First-principles data

At the r2SCAN on r2SCAN+rVV10 geometries level, a surface Hf atom (bonded to 6 O, and to O of the adsorbate; 1.1 Å below the adsorbate-free surface's top heavy atom) beside intact adsorbed MeOH on hydroxylated (001) surface of monoclinic HfO2 with 7.6 bridging OH groups per nm² (adsorption density 0.95 nm⁻²) shows a Bader charge of Hf (ground state) of 2.64 e and a Bader charge of Hf (with the core hole, counting its charge) of 2.79 e.